| Crystal | Symmetry | Functional | Remark | Formation energy [eV atom⁻¹] |
|---|---|---|---|---|
| tetragonal BaNi2P4 | - | LAK | doubtful: it includes the strain energy of another functional's geometry | -0.6 |
| AgCuCl6 | R-3 | HSE06 | doubtful: a missing or small moment may come from starting with too little spin, or none | 0.0 |
| GeSi5C6 | P3m1 | PET-OMat-S (machine-learned potential) | - | -0.1 |
| K2MoOBr5 | I4mm | mBEEF | - | -1.5 |
| Ti2RhPtAl2 | P-6m2 | PET-OMat-S (machine-learned potential) | - | -0.8 |
| NaLiH6PtO6 | P3 | r2SCAN+D3(BJ) | - | -1.2 |
| InGa2BSb4 | R3m | LDA | - | 0.2 |
| RbTlInNbTe4 | I222 | LDA | doubtful: it includes the strain energy of another functional's geometry | -0.3 |
| TaFeIrZn | F-43m | PBEsol | - | -0.4 |
| InGaB3As5 | Cm | r2SCAN+SOC | doubtful: it includes the strain energy of another functional's geometry | 0.0 |
| WTiSi4 | P4/nmm | PET-OMat-S (machine-learned potential) | - | -0.4 |
| HfPdCuGa2 | I-4m2 | r2SCAN | - | -0.4 |
| BeLi2SnS4 | I-4 | PET-OMat-S (machine-learned potential) | - | -1.0 |
| HfVN2 | P-6 | PBEsol | - | -1.3 |
| In4Al2N3P3 | C222 | r2SCAN+rVV10 | - | -0.3 |
| Sc4O2SbTe | P-6m2 | PBEsol | - | -1.9 |
| MnPt2Ni9 | P-3m1 | PET-OMat-S (machine-learned potential) | - | -0.1 |
| CdScSbTe | R3m | SCAN | doubtful: it includes the strain energy of another functional's geometry | -0.5 |
| Ru3Sb2 | P-3m1 | MACE-MPA-0 (machine-learned potential) | - | 0.1 |
| ZrSn3S4Se4 | P3m1 | rev-vdW-DF2 | doubtful: it includes the strain energy of another functional's geometry | -0.7 |
| TaW3B4 | Pmm2 | PBEsol | - | -0.5 |
| Pb2GeSSe2 | I4mm | r2SCAN | - | -0.5 |
| HfGe2TiO8 | Cmm2 | r2SCAN | - | -2.7 |
| MgCu4In | F-43m | r2SCAN | - | -0.1 |
| HfTiSnPtSe8 | P2/m | vdW-DF | - | -0.8 |
| TiTaSi2 | Immm | AM05 | doubtful: it includes the strain energy of another functional's geometry | -0.5 |
| SrCaMgP2 | Cmc2_1 | PET-OMat-S+D3(BJ) (machine-learned potential) | - | -1.1 |
| HfRe3S6Te2 | P3m1 | HSE06+D3(BJ) | - | -0.5 |
| RbInMo2O8 | P-3m1 | PBEsol | - | -2.0 |
| Rh6Al2B | Fm-3m | WC | doubtful: it includes the strain energy of another functional's geometry | -0.5 |
| MgPt2Sn | I4/mmm | LDA | - | -0.6 |
| Ta4TiCN4 | P3m1 | r2SCAN | - | -1.2 |